Computed values

rev-vdW-DF2//r2SCAN+rVV10 predicts that adsorbed SiH2Cl2 on unpassivated Si(100) with a p(2×2) buckled-dimer reconstruction (coverage 0.85 per nm², reacted: split into SiH2Cl (on Si) and Cl (on Si), 1 Si-Cl bond opened) (remark: the same calculation in r2SCAN+rVV10 missed its lab check; other products may be lower) has a reactive adsorption energy from the gas (negative if exothermic) of -2.21 eV.